DFT results

crystal & theory & remark & valence offset (film less substrate) [eV] & conduction offset (film less substrate) [eV] \\
\hline
Fm-3m PrN(100) on Fm-3m LiCl(100) & r2SCAN+rVV10 with HSE06 band edges & 4f levels left out & 3.48 & -4.00 \\
cubic magnesium aluminate (100) with a cubic lead titanate (100) overlayer & r2SCAN+rVV10 with HSE06 band edges & - & 1.61 & -2.95 \\